Simulation summary

Calculations on Cs₂PbBr₃Cl [Immm] with r²SCAN + SOC yield a spin-orbit-induced spin splitting in the valence band of 0.00 meV, a valence-band spin-splitting strength αv of 0.00 eV Å, a conduction-band spin splitting Δc of 0.00 meV and a spin-splitting strength α in the conduction band of 0.00 eV Å. Calculations on RbV₂SbO₈ [Pnma] with r²SCAN + SOC yield a spin-orbit-induced spin splitting in the valence band of 0.00 meV, a valence-band spin-splitting strength αv of 0.00 eV Å, a conduction-band spin splitting Δc of 0.00 meV and a spin-splitting strength α in the conduction band of 0.00 eV Å. With r²SCAN + SOC, we obtain for C₁₀H₁₀ClN₃O₂S [Cc] a spin-orbit-induced spin splitting in the valence band of 0.00 meV and a conduction-band spin splitting Δc of 0.00 meV. Calculations on Bi₂TeSeCl₂ [P3m1] with r²SCAN + SOC yield a spin-orbit-induced spin splitting in the valence band of 100 meV, a conduction-band spin splitting Δc of 180 meV and a spin-splitting strength α in the conduction band of 1.8 eV Å. Calculations on Rb₂Mg₂S₃ [C2/m] with r²SCAN + SOC yield a spin-orbit-induced spin splitting in the valence band of 0.00 meV, a valence-band spin-splitting strength αv of 0.00 eV Å, a conduction-band spin splitting Δc of 0.00 meV and a spin-splitting strength α in the conduction band of 0.00 eV Å. Calculations on Cs₂KLuF₆ [I4/m] with r²SCAN + SOC yield a spin-orbit-induced spin splitting in the valence band of 0.00 meV, a valence-band spin-splitting strength αv of 0.00 eV Å, a conduction-band spin splitting Δc of 0.00 meV and a spin-splitting strength α in the conduction band of 0.00 eV Å. Calculations on LiAcBiH [P3m1] with r²SCAN + SOC yield a spin-orbit-induced spin splitting in the valence band of 14 meV, a valence-band spin-splitting strength αv of 0.25 eV Å, a conduction-band spin splitting Δc of 6 meV and a spin-splitting strength α in the conduction band of 0.30 eV Å. With r²SCAN + SOC, we obtain for AcSiS₃ [P2₁/c] a spin-orbit-induced spin splitting in the valence band of 0.00 meV, a valence-band spin-splitting strength αv of 0.00 eV Å, a conduction-band spin splitting Δc of 0.00 meV and a spin-splitting strength α in the conduction band of 0.00 eV Å. With r²SCAN + SOC, we obtain for PtSe [P42/mmc] a spin-orbit-induced spin splitting in the valence band of 0.00 meV, a valence-band spin-splitting strength αv of 0.00 eV Å, a conduction-band spin splitting Δc of 0.00 meV and a spin-splitting strength α in the conduction band of 0.00 eV Å. Calculations on Ba2Ca2P2Se [I4/mmm] with r²SCAN + SOC yield a spin-orbit-induced spin splitting in the valence band of 0.00 meV, a valence-band spin-splitting strength αv of 0.00 eV Å, a conduction-band spin splitting Δc of 0.00 meV and a spin-splitting strength α in the conduction band of 0.00 eV Å. Calculations on SrHg(SeO3)2 [R-3] with r²SCAN + SOC yield a spin-orbit-induced spin splitting in the valence band of 0.00 meV, a valence-band spin-splitting strength αv of 0.00 eV Å, a conduction-band spin splitting Δc of 0.00 meV and a spin-splitting strength α in the conduction band of 0.00 eV Å. With r²SCAN + SOC, we obtain for BaLuCuS₃ [Cmcm] a spin-orbit-induced spin splitting in the valence band of 0.00 meV, a valence-band spin-splitting strength αv of 0.00 eV Å, a conduction-band spin splitting Δc of 0.00 meV and a spin-splitting strength α in the conduction band of 0.00 eV Å. Calculations on Li₂CdSiO₄ [Pmn2₁] with r²SCAN + SOC yield a spin-orbit-induced spin splitting in the valence band of 0.00 meV and a conduction-band spin splitting Δc of 0.00 meV. With r²SCAN + SOC, we obtain for Li₂SiAs₂ [Ibam] a spin-orbit-induced spin splitting in the valence band of 0.00 meV, a valence-band spin-splitting strength αv of 0.00 eV Å, a conduction-band spin splitting Δc of 0.00 meV and a spin-splitting strength α in the conduction band of 0.00 eV Å. With r²SCAN + SOC, we obtain for V₂Mo₂O₁₁ [R3̄m] a spin-orbit-induced spin splitting in the valence band of 0.00 meV, a valence-band spin-splitting strength αv of 0.00 eV Å, a conduction-band spin splitting Δc of 0.00 meV and a spin-splitting strength α in the conduction band of 0.00 eV Å. With r²SCAN + SOC, we obtain for Tl₃B₃Se₁₀ [P1̄] a spin-orbit-induced spin splitting in the valence band of 0.00 meV, a valence-band spin-splitting strength αv of 0.00 eV Å, a conduction-band spin splitting Δc of 0.00 meV and a spin-splitting strength α in the conduction band of 0.00 eV Å. With r²SCAN + SOC, we obtain for Ba₂OIF [Cmme] a spin-orbit-induced spin splitting in the valence band of 0.00 meV, a valence-band spin-splitting strength αv of 0.00 eV Å, a conduction-band spin splitting Δc of 0.00 meV and a spin-splitting strength α in the conduction band of 0.00 eV Å. With r²SCAN + SOC, we obtain for C₁₆H₁₇ClO₂Sn [Cc] a spin-orbit-induced spin splitting in the valence band of 0.00 meV and a conduction-band spin splitting Δc of 6 meV. With r²SCAN + SOC, we obtain for Cs₂K₂OBr₂ [I4/mmm] a spin-orbit-induced spin splitting in the valence band of 0.00 meV, a valence-band spin-splitting strength αv of 0.00 eV Å, a conduction-band spin splitting Δc of 0.00 meV and a spin-splitting strength α in the conduction band of 0.00 eV Å. With r²SCAN + SOC, we obtain for KAlP [C2/m] a spin-orbit-induced spin splitting in the valence band of 0.00 meV, a valence-band spin-splitting strength αv of 0.00 eV Å, a conduction-band spin splitting Δc of 0.00 meV and a spin-splitting strength α in the conduction band of 0.00 eV Å. Calculations on LiAgCeBr₆ [P3̄1c] with r²SCAN + SOC yield a spin-orbit-induced spin splitting in the valence band of 0.00 meV, a valence-band spin-splitting strength αv of 0.00 eV Å, a conduction-band spin splitting Δc of 0.00 meV and a spin-splitting strength α in the conduction band of 0.00 eV Å. Calculations on CaTeF6 [Fm-3m] with r²SCAN + SOC yield a spin-orbit-induced spin splitting in the valence band of 0.00 meV, a valence-band spin-splitting strength αv of 0.00 eV Å, a conduction-band spin splitting Δc of 0.00 meV and a spin-splitting strength α in the conduction band of 0.00 eV Å. Calculations on LaBi₂O₄Br [P4/mmm] with r²SCAN + SOC yield a spin-orbit-induced spin splitting in the valence band of 0.00 meV, a valence-band spin-splitting strength αv of 0.00 eV Å, a conduction-band spin splitting Δc of 0.00 meV and a spin-splitting strength α in the conduction band of 0.00 eV Å. Calculations on Al₂GeTe₄ [I4̄] with r²SCAN + SOC yield a spin-orbit-induced spin splitting in the valence band of 11 meV, a valence-band spin-splitting strength αv of 0.28 eV Å, a conduction-band spin splitting Δc of 0.00 meV and a spin-splitting strength α in the conduction band of 0.15 eV Å.